First-principles data

| Compound | Space group | Case | Method | Result |
|---|---|---|---|---|
| Ag3Au3Zn4 | C2/m | - | SG4 | formation energy from the elements -0.16 eV/atom |
| GaWCN | P3m1 | - | OFR2 | volume per atom 12.2 Å³/atom |
| tetragonal Co-Ni-Al compound Co2NiAl3 | P4/mmm, No. 123 | - | PBEsol+DMFT | largest paramagnetic-state d-shell local moment at long times 0.216 μ_B; largest instantaneous d-shell moment m_inst 1.323 μ_B; m*/m_band 1.402 |
| tetragonal Sc-Ru-Ga compound Sc3Ru2Ga | P4/mmm, No. 123 | - | HSE06 | DOS within ~0.4 eV of E_F 0.365 states/eV per atom |
| monoclinic RbKCaSnO4 | P2/m, No. 10 | (001) biaxial strain, ε = +3% | r²SCAN | lowest optical phonon frequency at Γ (imaginary shown as negative) 67.67 cm⁻¹; direction-averaged optical dielectric constant 3.450; isotropically averaged refractive index n(λ → ∞) 1.857 |
| tetragonal Cu2SnSiAs4 | I-42m, No. 121 | - | HSE06 | volume per atom 22.1 Å³/atom |
| monoclinic W3SiGe5 | C2, No. 5 | - | SG4 | formation energy from the elements -0.08 eV/atom |
| LuMgTi4Co6 | I4/mmm | - | PBEsol+DMFT | largest paramagnetic-state d-shell local moment at long times 0.389 μ_B; largest instantaneous d-shell moment m_inst 1.616 μ_B; m*/m_band 1.552 |